Calculated properties

SnPbTe2 [C2/m] | GGA-PBE | lattice parameter along the a axis 15.22 angstrom | lattice parameter b 4.588 angstrom | c-axis length 7.955 angstrom | ρ 7.059 g/cm3 | average nearest-neighbour interatomic distance 3.227 angstrom | interaxial angle β in the conventional cell 100.1 deg
GaTlSeTe [P3m1] | PBE+D3(BJ) | lattice parameter along the a axis 4.099 angstrom | c-axis length 32.99 angstrom | ρ 6.650 g/cm3 | average nearest-neighbour interatomic distance 2.669 angstrom | avg. interlayer spacing 8.249 angstrom